PBEsol predicts that Cs₂FH₅Mn (space group I4mm, tetragonal) (remark: doubtful) has a harmonic mean of the directional hole effective masses of 3.028 m0 and a maximum local spin moment of 2.174 μ_B.
PBEsol gives the (010) surface plane of monoclinic YInB$_2$N$_4$ (space group Cm) (5.8 Å thick film) an ionization potential (IP) of 4.2 eV.